At the B2GP-PLYP-D3(BJ)//ωB97X-D3(BJ) level, the gas-phase dissociative ionization e⁻ + Cu(OiPr) → Cu + OiPr⁺ (rearranged) + 2 e⁻ (remark: not checked against measurements) shows a thermodynamic threshold (T = 0 K) of 8.28 eV.

According to scalar-relativistic r2SCAN, an isolated pair of neutral Sn and Lu atoms (lowest electronic state found, positive if the Lu end is positive) has a dipole moment at a separation of 1.5 Å of 3.47 D, a dipole moment at a separation of 1.6 Å of 3.30 D, a dipole moment at a separation of 1.8 Å of 3.20 D, a dipole moment at a separation of 2 Å of 3.72 D, a dipole moment at a separation of 2.2 Å of 2.73 D and a dipole moment at a separation of 2.4 Å of 3.44 D.

According to r2SCAN meta-GGA, an interstitial H atom complexed with an O self-interstitial (Hᵢ–Oᵢ) in baddeleyite-type hafnium oxide (charge +1, at a 3-fold site of O, C1 symmetry, local vibrational mode: the highest of 4, mainly a stretch of O-H) has a mode frequency (harmonic) of 3527 cm⁻¹, a wavenumber ν̃ in the harmonic approximation for ²H on the defect's H site of 2565 cm⁻¹ and a harmonic vibrational frequency with ¹⁸O substituted for ¹⁶O at an O site 0.97 Å from the defect H atom of 3516 cm⁻¹.

According to r2SCAN+rVV10, the ligand transfer F* + BCl3 → Cl* + BFCl2, which hands Cl to a top Zr atom (originally bonded to 6 F) on ZrF₄ (β polymorph), (1̄11) surface (in-plane supercell area: 1.80 nm2) (remark: not checked against measurements) has an E_ads of the reactant prior to reaction (more negative = stronger binding) of -0.53 eV, a ΔE_rxn (separated reactants → separated products) of -0.33 eV, a reaction energy to the adsorbed products, referenced to the separated reactants, excluding desorption of -0.77 eV and an energy change on desorption of the gaseous product of 0.44 eV.

According to transition-state theory on optB88-vdW//r2SCAN+rVV10, the reaction Ru(tmm)(CO)3 → Ru(tmm)(CO)2* + CO (Ru(tmm)(CO)3 = tricarbonyl(trimethylenemethane)ruthenium) at a full inhibitor layer of hexafluoroacetylacetone (enol) (bound by Hhfac + NH2* → C5HO2F6* + NH3; 1.7 per nm²), less one molecule per cell, on a-Si₃N₄ with 4.3 NH₂/nm² and 4.3 NH/nm² (surface cell area 1.16 nm², p = 10 Pa) (remark: not checked against measurements; an unconfirmed saddle; its edge-sharing tetrahedra may be unusually reactive; one patch of a glass that a learned potential made; the slab has a lower form; with estimated vibrations) has an activation energy for reaction out of the adsorbed state from the Arrhenius equation at 250 °C of 1.80 eV, a log10 of the surface reaction rate constant relative to the adsorbed state, k in s⁻¹, T = 250 °C of -3.8, a log10 of the rate constant of the reverse reaction in s⁻¹ at 250 °C of 6.9 and a log10 of the reactive sticking probability at 250 °C of -13.4.

At the r2SCAN+rVV10 level, the reaction ScCl2* + F* → Sc vacancy + ScFCl2(g) at a top Sc atom (originally bonded to 5 F) on fivefold site of ScF₃(100) (in-plane supercell area: 1.62 nm2) (remark: not checked against measurements; a state may be metastable; the vacancy's form may be peculiar to r2SCAN+rVV10) shows an E_des of the etch product of 5.30 eV.

At the r2SCAN+rVV10 level, t-HfO₂:Sr (P42/nmc) with 6.25% Sr on the cation sublattice and 3.12% charge-compensating V_O on the O sublattice (no applied stress, one SQS realization with cell contents Hf₃₀Sr₂O₆₂) (remark: the tetragonal cell is distorted, and is tetragonal only on average) shows a volume per cation of 33.50 Å3.

At the optB88-vdW//rev-vdW-DF2 level, the reaction CH3O* → CH3* + O* on Si-terminated PtSi(011) (axes b < a < c) (remark: not checked against measurements; the surface itself rearranges) shows a ΔE_rxn (species adsorbed separately) of -0.58 eV.

According to r2SCAN meta-GGA, an In atom (neighbours O at 2.05, 2.08, 2.16, 2.17 and 2.28 Å; nearest metal Zn at 3.07 Å; 2.37 Å from the defect) at interstitial H (charge +1; as a hydroxyl; nearest metals In at 2.4 Å, In at 2.7 Å, In at 2.8 Å, In at 2.9 Å and In at 3.3 Å) in In-Zn-O in the amorphous phase (In:Zn at. ratio 2:1) (remark: such values missed their lab check, which had only other elements; a learned potential made the glass) has a nuclear quadrupole interaction constant C_Q(¹¹⁵In) of -335 MHz and a quadrupolar asymmetry parameter ηQ of 0.37.

At the RPBE//r2SCAN+rVV10 level, the reaction Al(hfac)* + 2 F* → Al vacancy + AlF2(hfac)(g) at a top Al atom (originally bonded to 2 O and 2 F) on amorphous Al₂O₃ (7.2 F nm⁻²) (in-plane supercell area: 1.11 nm2) (remark: not checked against measurements; one patch of a glass that a learned potential made; the surface is metastable, as it has a lower form) shows an E_des of the etch product of 0.80 eV.

At the RPBE on rescaled r2SCAN geometries level, a free-standing [100] NW (diameter 1.04 nm) of cobalt disilicide (CoSi₂) in Fm3̄m (modeled as a periodic Co₁₂Si₂₄ cell of 36 atoms) (remark: not checked against measurements) shows an energy per atom relative to the bulk crystal at 0 K of 0.515 eV per atom and a (E − E_bulk)/A at 0 K (A the nominal surface area) of 1.67 J/m^2.

At the LDA on r2SCAN+rVV10 geometries level, a free-standing (001) film of 6 cation layers cut from anatase (I41/amd) TiO2 (at +2% biaxial strain, bare) (remark: not checked against measurements) shows a surface energy per unit area (mean of both faces, relative to the equally strained crystal) of 1.36 J/m^2 and a magnitude of the vacuum-level step across the film of 0.00 eV.

According to r2SCAN+rVV10, WF₆ on amorphous InGaZnO₄ with 6.9 OH/nm² (adsorbed as the whole molecule, 0.86 per square nanometre) (remark: not checked against measurements; one small patch, and a learned potential made the glass; the surface is metastable, as it has a lower form; a bond of the surface opens) has an adsorption energy, defined as E(adsorbate/surface) − E(surface) − E(free adsorbate) of -2.20 eV.

At the ωB97X-D3(BJ) level, gaseous Sn(dmamp) (name: (1-dimethylamino-2-methyl-2-propoxo)tin) shows a zero-point energy correction of 5.484 eV.

At the CCSD(T)//PBE0-D3(BJ) level, the gas-phase reaction Al(N(CH3)2)2(dmap) → Al(CH3N(CH2)CH2CH(CH3)O)(N(CH3)2) + HN(CH3)2 (dmap: 1-dimethylamino-2-propoxide) (remark: the same calculation in ωB97M-V missed its lab check on main-group barriers; the saddle lies below the separated products) shows an activation enthalpy ΔH‡ at 298 K, one step of 167.9 kJ mol⁻¹.

According to rev-vdW-DF2//r2SCAN+rVV10, the ligand transfer F* + BCl3 → Cl* + BFCl2, which hands Cl to a top In atom (originally bonded to 3 O and 3 F) on fluorinated bixbyite In2O3(111), with 3.4 F per nm² (1.78 nm² cell) (remark: r2SCAN+rVV10 missed its lab check on barriers; a higher saddle may lie on the way; a lower path may exist; the barrier may be largely the molecule's release from another site) has an activation energy from the adsorbed state of 1.36 eV, a relative energy of the transition state, with the separated reactants as zero of -0.11 eV, a reverse barrier height referenced to the adsorbed products of 0.97 eV and a maximum energy climb along the path through desorption, from any state to a later one of 1.36 eV.

According to r2SCAN molecular dynamics, the recoil ejection of F from the surface of H-terminated Si₀.₅Ge₀.₅(100)-(2×1) (one H per dimer atom) after addition of 0.8 HF per nm² (8.212 eV F recoil perpendicular to and away from the surface, site 0.76 Å below the outermost atom, 1 F–Si surface bond, cell area 1.22 nm², 0 K, one run) has a ΔE_pot(t = 64.56 fs) of 6.17 eV and a ΔE_pot(t = 81.06 fs) of 6.25 eV.

At the ωB97M-V//ωB97X-D3(BJ) level, gaseous Et2S (name: diethyl sulfide) shows a vertical IP of 8.45 eV and an adiabatic ionization potential of 8.31 eV.

According to harmonic transition-state theory on optB88-vdW//rev-vdW-DF2, the reaction NbF5* + SiCl3* → NbF4* + SiCl3F* on Si-terminated NbSi2(10-12) (remark: the same calculation in rev-vdW-DF2 missed its lab check on barriers; further bonds break past the saddle) has a log10 of the site-normalized forward rate constant in s⁻¹ at unit coverages, 200 °C of 8.4, a log10 of the site-normalized forward rate constant in s⁻¹ at unit coverages, 300 °C of 9.2, a log10 of the site-normalized forward rate constant in s⁻¹ at unit coverages, 400 °C of 9.8 and a log10 of the reverse reaction rate per site in s⁻¹ at unit coverages and 300 °C of 6.1.

According to rev-vdW-DF2, C₂H₄_ads on copper (111) has a ΔZPE of adsorption of 0.04 eV, a net adsorbate charge (Bader partitioning of the electron density) of -0.02 e, an adsorption-induced work function change at a coverage of one adsorbate per 0.9 nm² of -0.61 eV and a highest adsorbate normal-mode frequency (harmonic approximation) of 3126 cm⁻¹.

According to r2SCAN+rVV10, HNMe2 adsorbed on hydroxylated wurtzite ZnO(0001), with 5.6 bridging OH per nm² (adsorbed as the whole molecule, 0.92 per square nanometre) (remark: the slab has an unscreened polarization field; a bond of the surface opens) has a minimum N-Zn distance between adsorbate N and surface Zn of 2.10 angstrom, a minimum H-bond length, adsorbate N-H···O (H···acceptor distance) of 1.74 angstrom and a largest N-H bond length change, adsorbed minus free molecule of 0.027 angstrom.

According to HSE06 hybrid DFT, Sb_Se point defect in suspended monolayer InSe (remark: such sites, shapes and spins missed their lab check) has a net spin magnetic moment (q = -1) of 0.0 μ_B, a distance from Sb to the nearest In atom, charge state q = -1 of 2.78 angstrom and an atomic charge of Sb by Bader partitioning, total charge -1 of -0.37 e.

According to r2SCAN meta-GGA, a Ga atom (bonded to 4 O; 3.60 Å from the defect) at interstitial H (charge -1; as H on metal; nearest metals Zn at 1.6 Å, In at 2.2 Å, Ga at 2.2 Å, Ga at 3.3 Å and Zn at 3.6 Å) in amorphous In-Ga-Zn-O (In:Ga:Zn = 1:2:1) (remark: such values missed their lab check; a learned potential made the glass; usually not the lowest form at this charge; includes a lasting rearrangement of the glass) has a ⁷¹Ga quadrupole coupling constant (C_Q) of -18.0 MHz and a quadrupolar asymmetry parameter ηQ of 0.66.

According to GGA-PBEsol, Heusler Ni₂HfAl in Fm3̄m (r2SCAN-relaxed structure) has a G/A (ballistic) across (001) of 0.703 ×10¹⁵ S/m², a G/A (ballistic) across (110) of 0.801 ×10¹⁵ S/m² and a G/A (ballistic) across (111) of 0.868 ×10¹⁵ S/m².